First-principles data

HfRu2Cd in P4/mmm; r2SCAN; net moment: 0.19 μB/atom
CsRbAuCl in F-43m; PBEsol; energy of formation: -1.02 eV/atom
Hf2Ta3Rh in R-3m, no. 166; PBEsol; elastic constant C33: 297.3 GPa; elastic constant C44: 80.43 GPa; Drude plasma energy (mean over directions): 3.368 eV; Drude plasma energy (in the basal plane): 3.070 eV; Drude plasma energy (along c): 3.896 eV; resistivity times mean free path, ρλ (mean over directions): 19.97 10⁻¹⁶ Ω m²
Li2HgSnSSe3 in Cm, no. 8; r2SCAN; static permittivity: 11.5
Ga2AlBSb4 in I-42m, no. 121; PET-OMAD-S (machine-learned potential); energy of formation: 0.05 eV/atom
BeZn3S4 in Amm2, no. 38; r2SCAN; energy of formation: -1.03 eV/atom
Sr4YSc7O16 in Pm, no. 6; r²SCAN+D3(BJ)-ATM; mean electronic relative permittivity: 4.145; long-wavelength refractive index (mean over directions): 2.036
SnP3 in Pmm2, on the lattice of SnAs3; LDA (remark: without LO-TO splitting); top optical phonon: 341 cm-1
HfNb3S8 in C2/m, no. 12; LDA; density of states within about 0.4 eV of the Fermi level: 0.469 states/eV per atom
Zn3STe2 in P63mc, no. 186; LDA; volume: 24.2 Å³/atom
YScPdAg in Amm2, no. 38; optB88-vdW (remark: doubtful: it includes the strain energy of another functional's geometry); energy of formation: -0.58 eV/atom
Ba2Ga3Si in P6/mmm, no. 191; PBEsol; density of states within about 0.4 eV of the Fermi level: 0.515 states/eV per atom
ZrPtZn in Cmcm, no. 63; SevenNet-l3i5 (machine-learned potential) (remark: without LO-TO splitting); top optical phonon: 197 cm-1
BaO3 in Aea2, no. 41; AM05; mean electron mass: 1.33 m_e
RbCsPtC2 in P3m1; rSCAN; volume: 27.8 Å³/atom
rock-salt CaO in Fm-3m, no. 225; DD-RSH-CAM; computed smallest direct gap: 7.608 eV; vs lab value: smallest direct gap = 6.88 eV (NaCl type, single crystal, 2 K, direct gap at X point)